Formula, Space group, System, Theory, Remark, Result
InTe, C2/m, -, DFT (LDA), doubtful: it includes the strain energy of another functional's geometry, energy relative to the P-6m2 structure 7.10 meV/atom
AlIn5Li6, No. 156, at 5 GPa, DFT-PBE, -, change in volume -10.15 %
HfSc6MgO12, No. 5, -, HSEsol, -, calculated band gap 5.28 eV
Pd2GeSi, No. 4, "biaxial ε∥ = +2.4%, (001) plane", PET-OMat-S (machine-learned potential), -, "energy relative to the unstrained cell 5.112 meV/atom; mean in-plane stress, positive in tension 2.299 GPa"
Al2GaIn3Sb6, No. 115, "biaxial ε∥ = -2%, (001) plane", DFT-PBEsol, -, lowest optical phonon at the zone centre (negative if imaginary) 30.19 cm⁻¹
Al2GaInO6, No. 146, -, DFT-r2SCAN, doubtful, hole mass (harmonic mean over directions) 1.762 m_e
Ba3Au2, R-3, at 1 GPa, DFT-r2SCAN, -, density of states within about 0.4 eV of the Fermi level 0.841 states/eV per atom
RbScTi2O6, I-42m, -, DFT-r2SCAN, -, mean electron mass 1.39 m_e